Simulation summary

amorphous B0.8Hf0.2O1.37N0.15/GaN; r2SCAN with hybrid band edges (remark: a learned potential made the glass); hole barrier 1.259 eV